Simulation summary

With PBEsol, we obtain for the 180-degree domain wall lying in (010) in ferroelectric Pca21 HfO2 (ε_biax = +1% in the plane ⊥ polar axis, tetragonal pattern kept, polar layers shifted by ½ cell) (remark: not checked against measurements) a wall energy of 344.2 mJ/m², a barrier for the whole wall to move one step (with oxygen staying in its cation tetrahedron) of 34.3 mJ/m² and a change in polarization across the wall (with oxygen staying in its cation tetrahedron) of 102.0 μC/cm².